Task: estimate the r2SCAN+SOC result for monoclinic CNTh (C2/m).
Answer: 900 K intrinsic carrier concentration 3.3e+16 cm^-3

Q: What does r2SCAN+SOC give for Y3InC (Pm-3m) (remark: The undoped crystal's own electrons and holes change the coefficient by 10 μV/K or more up to 10²⁰ per cm³ at 300 K, up to 10²⁰ at 600 K and up to 10²¹ at 900 K, and the second set's often at heavier doping and lower temperature too. Those values, of which some even have their sign reversed, hang on the overlap, and on giving electrons and holes the same relaxation time. r2SCAN can close a real gap. HSE06 gives these bands no gap)?
A: The 300 K intrinsic carrier concentration is 6.5e+19 cm^-3, the 600 K intrinsic carrier concentration is 1.2e+20 cm^-3 and the 900 K intrinsic carrier concentration is 2.2e+20 cm^-3.

Task: estimate the HSE06+SOC result for monoclinic Nb₂PdS₅ (C2/m).
Answer: 300 K intrinsic carrier concentration 3.6e+20 cm^-3, 600 K intrinsic carrier concentration 4.2e+20 cm^-3 and 900 K intrinsic carrier concentration 5.2e+20 cm^-3

Q: What does r2SCAN+SOC give for monoclinic Ag₂CdSeSiTe₃ (Cm) (remark: The undoped crystal's own electrons and holes change the coefficient by 10 μV/K or more up to 10¹⁸ per cm³ at 600 K and up to 10¹⁹ at 900 K, and the second set's often at heavier doping and lower temperature too. Those values hang on the gap, and on giving electrons and holes the same relaxation time. r2SCAN usually makes a gap too narrow. HSE06 gives these bands a gap of 1.01 eV)?
A: The 300 K intrinsic carrier concentration is 3.1e+13 cm^-3, the 600 K intrinsic carrier concentration is 4.1e+16 cm^-3 and the 900 K intrinsic carrier concentration is 7.2e+17 cm^-3.

Q: What does HSE06+SOC give for orthorhombic BiMgSbSr₂ (Cmc2₁)?
A: The 600 K intrinsic carrier concentration is 6e+15 cm^-3 and the 900 K intrinsic carrier concentration is 2.1e+17 cm^-3.

Task: estimate the r2SCAN+SOC result for orthorhombic HfPdSi (Pnma) (remark: The undoped crystal's own electrons and holes change the coefficient by 10 μV/K or more up to 10²⁰ per cm³ at 300 K, up to 10²¹ at 600 K and up to 10²¹ at 900 K, and the second set's often at heavier doping and lower temperature too. Those values, of which some even have their sign reversed, hang on the overlap, and on giving electrons and holes the same relaxation time. HSE06 gives these bands no gap).
Answer: 300 K intrinsic carrier concentration 1.1e+20 cm^-3, 600 K intrinsic carrier concentration 1.8e+20 cm^-3 and 900 K intrinsic carrier concentration 3.2e+20 cm^-3

Q: What does r2SCAN+SOC give for orthorhombic Ba₂InSe₅Y (Cmc2₁)?
A: The 900 K intrinsic carrier concentration is 4.6e+15 cm^-3.

Q: What does r2SCAN+SOC give for tetragonal Ag₂BeSe₄Sn (I4̄) (remark: The undoped crystal's own electrons and holes change the coefficient by 10 μV/K or more up to 10¹⁸ per cm³ at 900 K, and the second set's often at heavier doping and lower temperature too. Those values hang on the gap, and on giving electrons and holes the same relaxation time. r2SCAN usually makes a gap too narrow. HSE06 gives these bands a gap of 1.39 eV)?
A: The 600 K intrinsic carrier concentration is 6.1e+15 cm^-3 and the 900 K intrinsic carrier concentration is 2.4e+17 cm^-3.

Q: What does HSE06+SOC give for trigonal AgScTe₂ (P3̄m1)?
A: The 300 K intrinsic carrier concentration is 5e+14 cm^-3, the 600 K intrinsic carrier concentration is 2.3e+17 cm^-3 and the 900 K intrinsic carrier concentration is 2.5e+18 cm^-3.

Q: What does HSE06+SOC give for orthorhombic barium disilicide?
A: The 600 K intrinsic carrier concentration is 4.8e+14 cm^-3 and the 900 K intrinsic carrier concentration is 7.6e+16 cm^-3.

Q: What does r2SCAN+SOC give for monoclinic AgS₃SrY (C2/m)?
A: The 600 K intrinsic carrier concentration is 6.1e+14 cm^-3 and the 900 K intrinsic carrier concentration is 4.9e+16 cm^-3.

Task: estimate the r2SCAN+SOC result for monoclinic ordered ZrSe₀.₅S₁.₅ (C2/m) (remark: The undoped crystal's own electrons and holes change the coefficient by 10 μV/K or more up to 10¹⁹ per cm³ at 900 K, and the second set's often at heavier doping and lower temperature too. Those values hang on the gap, and on giving electrons and holes the same relaxation time. r2SCAN usually makes a gap too narrow. HSE06 gives these bands a gap of 1.26 eV).
Answer: 600 K intrinsic carrier concentration 2.5e+16 cm^-3 and 900 K intrinsic carrier concentration 9.1e+17 cm^-3